Simulation summary

Formula; Case; Theory; Remark; Energy relative to the main interface site (in place of Ge, in the interior of Ge) [eV]; Energy relative to the main interface site (in place of Ge, in the third atomic layer of Ge) [eV]; Energy relative to the main interface site (in place of Ge, in the second atomic layer of Ge) [eV]; Energy relative to the main interface site (in place of Ge, in the first atomic layer of Ge) [eV]; Energy relative to the main interface site (as an interstitial, in the interface) [eV]; Energy relative to the main interface site (in place of Ge, in the interior of NiGe) [eV]
carbon replacing germanium at the interface between NiGe(001) and Ge(001); 1.03·10¹⁴ at./cm²; DFT-HSE06; "another sort of site lies lower; the contact is strongly strained; an idealized interface; the same calculation in r2SCAN failed its lab check"; 0.72; 0.15; 0.01; 0.00; -0.60; 1.62